DFT results

[r2SCAN+rVV10] PdFe2Co [P3m1]: net moment = 2.0 μB per atom
[vdW-DF] monoclinic HfTaC₂ [P2/m, monoclinic], +1.2% uniaxial strain along [100]: density of states within about 0.4 eV of the Fermi level = 0.266 states/eV per atom, energy relative to the unstrained cell = 2.539 meV/atom, uniaxial stress, positive in tension = 5.450 GPa
[MACE-MPA-0 (machine-learned potential)] Ti₃C₂Ge MAX phase, -0.75% biaxial strain in the (0001) plane: volume = 12 Å³ per atom
[GGA-PBE] Li2SrTaNbO7 [I4mm] (remark: doubtful: it includes the strain energy of another functional's geometry): energy relative to the P4/mmm order = -0.496 meV/atom